Within r2SCAN, an O atom (bonded to 3 Ga; 3.50 Å from the defect) at interstitial H (charge -1; as a hydroxyl; nearest metals Ga at 2.4 Å, Ga at 2.5 Å, Ga at 2.6 Å, Ga at 2.8 Å and Zn at 3.0 Å) in a-GaZnO (Ga:Zn = 2:1) (remark: such values missed their lab check; a learned potential made the glass; metals trap two of the electrons; includes a lasting rearrangement of the glass) is found to have a quadrupole coupling C_Q of ¹⁷O of 5.15 MHz and a field-gradient asymmetry η of 0.74.
a short-circuited IrO2(100)/Hf0.5Zr0.5O2(001)/IrO2(100) capacitor with a polar Pca2_1 film and O-terminated electrodes (8 cation planes thick, ordered alloy, rutile IrO2 strained to fit the film, abrupt single-domain model, polarization counted from cubic fluorite, with 1/2 O added for each outermost cation at its top interface, polarized toward the top interface, planes counted from the interface that the polarization points away from) was studied in r2SCAN+rVV10 (remark: not checked against measurements; an electrode reconstructed), where its mean cation Bader charge in cation plane 7 equals 2.66 e and its mean cation Bader charge in cation plane 8 equals 2.65 e.
An O atom (of a hydroxyl; neighbours Zn at 2.10 Å (which has 5 O), In at 2.21 Å (4 O), In at 2.30 Å (6 O); H at 0.968 Å; 0.97 Å from the defect) at interstitial H (charge -1; as a hydroxyl; nearest metals Zn at 2.4 Å, Zn at 2.7 Å, In at 2.7 Å, In at 2.9 Å and In at 2.9 Å) in amorphous In-Ga-Zn oxide (In:Ga:Zn = 3:1:1) was studied in LAK ΔSCF on r2SCAN geometries (remark: a learned potential made the glass; metals trap two of the electrons, and in HSE06 such forms are almost never as stable as charge +1; includes a lasting rearrangement of the glass; without the cell's charged background, about 0.2 eV higher per unit of positive charge), where its core-level O 1s binding-energy shift (relative to its element's mean in the defect-free film) equals 1.84 eV.
The reaction HI(g) → I(surface) + 1/2 H2(g) on Si(100) slab with I surface coverage of 6.8 atoms per square nanometre, built from the bare p(2×2) surface with buckled dimers (1.18 nm² cell) was studied in r2SCAN+rVV10 (remark: this method missed its lab check on metals), where its mean reaction energy (from zero up to this coverage) equals -1.88 eV.
Within ωB97X-D3(BJ), the transition state for the gas-phase ligand-exchange reaction ReF6 + BH3 → ReHF5 + BH2F (doublet path, step 1 of 2) is found to have a B-F distance (bond that the reaction forms) of 1.84 Å and a B-F Mayer bond order (bond that the reaction forms) of 0.29.
the Co monomer at an A step (square microfacet) on Ru(0001) was studied in transition-state theory on PBEsol (remark: the same calculation in r2SCAN+rVV10 missed its lab check on barriers), where its rate per path of descending the step by a hop (25 °C) equals 1.2 s⁻¹, its rate per path of descending the step by a hop (100 °C) equals 390 s⁻¹, its rate per path of descending the step by a hop (250 °C) equals 280000 s⁻¹ and its rate per path of descending the step by a hop (400 °C) equals 1.1e+07 s⁻¹.
Within r2SCAN, an O atom (bonded to 3 In; to 4 In without the defect; 2.73 Å from the defect) at an O vacancy holding one H (charge -1; as H on metal; the missing O was bonded to 4 In; nearest metals In at 1.7 Å, In at 2.3 Å, In at 2.4 Å, In at 2.7 Å and In at 3.2 Å) in a-InGaO (In:Ga = 3:1) (remark: such values missed their lab check; a learned potential made the glass; it may ionize in a larger cell; metals trap two of the electrons, and in HSE06 such forms are almost never as stable as charge +1; the sign means little, as η is near 1) is found to have a quadrupole coupling C_Q of ¹⁷O of -2.95 MHz and a field-gradient asymmetry η of 0.95.
Within optB86b-vdW on r2SCAN geometries, the Na_Re defect in hexagonal rhenium (space group P6_3/mmc) (remark: not checked against measurements) is found to have a solution energy (against bulk Na) of 4.02 eV.
HCOOH* on C6H6-precovered Mo(321), 1.2 C6H6 nm⁻² (1.67 nm² cell) was studied in rev-vdW-DF2 (remark: this method missed its lab check on clean surfaces; the clean surface's cell may differ in width), where its change in adsorption energy from the clean surface (positive if weaker) equals -0.06 eV.
A Ga atom (bonded to 5 O at 1.84 to 2.14 Å) in a-In–Ga–Zn–O with cation ratio In:Ga:Zn = 1:2:1 (defect-free, quenched sample 7) was studied in r2SCAN (remark: such values missed their lab check; a learned potential made the glass), where its quadrupole coupling C_Q of ⁷¹Ga equals 14.8 MHz and its field-gradient asymmetry η equals 0.32.
Within rev-vdW-DF2, the band of the bend of OH bonded to Si (mixed with the Si-O stretch of OH bonded to Si; motion of the slab's own bonds; 3 modes per cell) at the reacting site before the step O-HfBr3* + H2O → O-HfBr2(OH)* + HBr (earlier: HfBr4 binds at O-H and loses Br as HBr) on hydroxylated α-cristobalite SiO2(101) (single silanols, 4.9 OH/nm²) (1.6 nm² cell) (remark: not checked against measurements; less sure, as it couples to atoms that were held) is found to have an infrared intensity (per cell, field normal to the surface) of 180 km/mol.
Within HSE06 on r2SCAN geometries, a hydroxyl's O at interstitial H (charge -1; with two electrons trapped on metals) in a-InGaO (In:Ga = 1:5) (remark: such values missed their lab check; a learned potential made the glass; some sites may ionize in a larger cell; some sites aren't minima in HSE06; most sites include a lasting rearrangement of the glass; most sites are probably less stable than at charge +1) is found to have a size of the quadrupole coupling C_Q of ¹⁷O (mean over 33 sites) of 6.15 MHz, a size of the quadrupole coupling C_Q of ¹⁷O (lowest of 33 sites) of 3.92 MHz, a size of the quadrupole coupling C_Q of ¹⁷O (highest of 33 sites) of 7.33 MHz, a scatter (1σ) of the size of the quadrupole coupling C_Q of ¹⁷O (over 33 sites) of 0.84 MHz, a size of the quadrupole coupling C_Q of ¹⁷O (mean over the 11 sites where it's bonded to 2 Ga) of 6.26 MHz and a size of the quadrupole coupling C_Q of ¹⁷O (mean over the 4 sites where it's bonded to 3 Ga) of 5.76 MHz.